Calculated properties

Formula	Case	Functional	ECN of Ce	d_mean(Ce), bond length [Å]	ECN of Zr	d_mean(Zr), bond length [Å]	ECN of O	d_mean(O), bond length [Å]
monoclinic (P21/c) ZrO2 with Ce on 6.25% of the cation sites	clamped to the polar phase's (001) plane at +2% biaxial strain, in its own lowest orientation, one quasi-random Zr30Ce2O64 cell	r²SCAN+rVV10	6.7	2.250	6.7	2.143	3.4	2.150